Computed values

Q: What does r²SCAN give for Ga3Al2AsP3Sb (C2) (remark: doubtful)?
A: The hole mass (harmonic mean over directions) is 0.248 m_e.

Task: estimate the sX-LDA result for Cd4ZnSe2Te3 (Imm2).
Answer: computed band gap 1.08 eV

Task: estimate the GGA-PBEsol result for a (10-10) slab of TaMoN2 (P-3m1) (12.4 Å film).
Answer: work function 4.30 eV

Task: estimate the GGA-PBEsol result for Zn-site Cu in lithium niobate-type ZnGeO3 (1 in 8).
Answer: substitution energy 2.41 eV

Task: estimate the r2SCAN+SOC result for In-site Al in InGaSb2 (Pmc2_1) (1 in 8) (remark: doubtful: it includes the strain energy of another functional's geometry).
Answer: substitution energy -0.02 eV

Q: What does HSE give for a neutral Zr antisite on the Ni site (4-fold site) in Zr4Ni7Ge6 (Im-3m) (34-atom cell)?
A: The density of states within about 0.4 eV of the Fermi level is 0.548 states/eV per atom.

Q: What does rVV10 give for an atomically thin sheet of CrSCl (Pmmn) (2 layers)?
A: The largest spin moment on one atom is 2.815 μB.

Q: What does r²SCAN give for La-site Ba in LaPt2B (P3_212) (1 in 9)?
A: The density of states within about 0.4 eV of the Fermi level is 0.289 states/eV per atom.

Q: What does r²SCAN give for a (1 0 1) slab of Mn5ZnGa4 (P4/mmm) (7.9 Å film)?
A: The density of states within about 0.2 eV of the Fermi level is 0.511 states/eV per atom, the spin polarisation near the Fermi level is -19.70 % and the largest spin moment on one atom is 4.112 μB.

Q: What does LDA give for Cl substituting for Se (site 1 of 3) in Ga8Se3S5 (P1) (1 in 6) (remark: doubtful: it includes the strain energy of another functional's geometry)?
A: The substitution energy is 0.47 eV.

Q: What does GGA-PBEsol give for Te-site Ga in SrTeO3 (P2_1/c) (1 in 8)?
A: The net spin moment of the cell is 1 μB and the largest spin moment on one atom is 0.187 μB.

Q: What does r2SCAN+SOC give for Sr4Pd3Au5Sn2Ge6 (Fmm2)?
A: The density of states within about 0.4 eV of the Fermi level is 0.434 states/eV per atom.